First-principles data

Sr2SiS3F2 [Pnma] by r2SCAN → net magnetic moment 0.00 μB per atom